Si(100) 2×1 with both atoms of every dimer bearing one F, etch step (*Ge)2SiF2 → the surface without it + SiF2(g) (SiF2 leaving; once the site has reacted with 1 F2; Ge in place of three of the site's Si neighbours), surface unit cell of 1.18 nm² / r2SCAN+rVV10 / zero-point vibrational energy correction to the reaction energy, final state the separated products: -0.10 eV